Crystal; Symmetry; System; Method; Remark; Result
Mg6SiO8; P63mc; -; r2SCAN meta-GGA; doubtful: it includes the strain energy of another functional's geometry; formation enthalpy -2.38 eV/atom
Na2HCl; R-3m; -2.4% biaxial strain in the (0001) plane; GGA-PBEsol; -; "a-axis length 3.632 angstrom; c-axis length 18.56 angstrom; ρ_calc 1.936 g/cc; average nearest-neighbor distance 2.555 angstrom; minimum distance from H to its nearest neighbors 2.500 angstrom; longest H–neighbour distance in the first coordination sphere 2.500 angstrom"